{"compound": "InGaPSb", "space_group": "Pmm2", "system": "(100) in-plane biaxial strain of +3%", "method": "r2SCAN", "distance from Ga to its farthest first-shell neighbor [Å]": 2.685, "strain perpendicular to the (100) plane [%]": -1.573}
{"compound": "Ga₃AlP₂As₂", "space_group": "Pmm2", "system": "external pressure of 0.5 GPa", "method": "r2SCAN", "distance from Ga to its farthest first-shell neighbor [Å]": 2.433, "change in cell volume [%]": -0.609}
{"compound": "GaAl3N4", "space_group": "C2/m", "system": "-1% biaxial strain in the (001) plane", "method": "r2SCAN", "distance from Ga to its farthest first-shell neighbor [Å]": 2.084, "strain perpendicular to the (001) plane [%]": 0.614}
{"compound": "GaAlNAs", "space_group": "P222₁", "system": "(010) in-plane biaxial strain of +1%", "method": "r2SCAN", "distance from Ga to its farthest first-shell neighbor [Å]": 2.110, "strain perpendicular to the (010) plane [%]": -1.078}
{"compound": "Ga₃AlN₂P₂", "space_group": "Cm", "system": "uniaxial strain ∥ [010]: -0.75%", "method": "r2SCAN", "distance from Ga to its farthest first-shell neighbor [Å]": 2.318, "average transverse strain [%]": 0.173}
{"compound": "ScGa₂AlN₄", "space_group": "Cmmm", "system": "(010) in-plane biaxial strain of +1%", "method": "r2SCAN", "distance from Ga to its farthest first-shell neighbor [Å]": 2.158, "strain perpendicular to the (010) plane [%]": -0.848}
{"compound": "InGaS₃", "space_group": "Cmc2₁", "system": "(010) in-plane biaxial strain of -0.75%", "method": "r²SCAN+D3(BJ)", "distance from Ga to its farthest first-shell neighbor [Å]": 2.330, "strain perpendicular to the (010) plane [%]": 0.603}
{"compound": "pyroxene-type BiGaO₃", "system": "uniaxial strain ∥ [001]: -1.2%", "method": "r2SCAN", "distance from Ga to its farthest first-shell neighbor [Å]": 1.867, "average transverse strain [%]": 0.302}
{"compound": "In₅GaAs₃PSb₂", "space_group": "P1", "system": "(010) in-plane biaxial strain of +1.2%", "method": "r2SCAN", "distance from Ga to its farthest first-shell neighbor [Å]": 2.521, "strain perpendicular to the (010) plane [%]": -1.213}
{"compound": "GaAlAsSb", "space_group": "Pmm2", "method": "r2SCAN", "distance from Ga to its farthest first-shell neighbor [Å]": 2.620}
{"compound": "Ga₂AlBP₄", "space_group": "Amm2", "method": "r2SCAN", "distance from Ga to its farthest first-shell neighbor [Å]": 2.397}
{"compound": "orthorhombic LaGaO₃", "space_group": "Pnma", "system": "(001) in-plane biaxial strain of +1.5%", "method": "r2SCAN", "distance from Ga to its farthest first-shell neighbor [Å]": 2.010, "strain perpendicular to the (001) plane [%]": -1.177}
{"compound": "CsGaSe₂", "space_group": "C2/c", "system": "external pressure of 1 GPa", "method": "r2SCAN", "distance from Ga to its farthest first-shell neighbor [Å]": 2.414, "change in cell volume [%]": -6.379}
{"compound": "InGa₆P₇", "space_group": "Imm2", "method": "PBEsol", "distance from Ga to its farthest first-shell neighbor [Å]": 2.372}
{"compound": "In₂Ga₂S₃Se", "space_group": "Cm", "system": "(100) in-plane biaxial strain of +1%", "method": "r²SCAN+D3(BJ)", "distance from Ga to its farthest first-shell neighbor [Å]": 2.620, "strain perpendicular to the (100) plane [%]": -0.637}
{"compound": "GaAl4PAs4", "space_group": "Imm2", "system": "at 1.5 GPa", "method": "r2SCAN", "distance from Ga to its farthest first-shell neighbor [Å]": 2.440, "change in cell volume [%]": -1.835}